DFT results

* triclinic Al4AsIn2N5 [P1, No. 1]: r2SCAN+rVV10 (remark: doubtful: it includes the strain energy of another functional's geometry) ΔH_mix relative to In6N5As (P31m) and Al6N5As (P31m) 19.77 meV per atom
* hexagonal Nb2S8TaW [P-6m2, No. 187], P on the S site (site 3 of 4), 1 of 32 replaced: OFR2 (remark: doubtful: the cells may differ in a second way, such as a distortion that only some of them made, so their differences needn't come from the stated change) mean density of states in a window of roughly ±0.4 eV centred on EF 0.506 states/eV per atom